Simulation summary

Pm-3m YZn(100) on I4/mmm K2HgO2(001) by r²SCAN+rVV10 => shortest interfacial contact distance 2.12 Å, interface dipole barrier 1.84 eV
P4/mmm TiAl(110) on R-3m KErS2(0001) by r²SCAN+rVV10 (remark: this method failed a lab check: work of separation) => work of interfacial separation 0.25 J/m²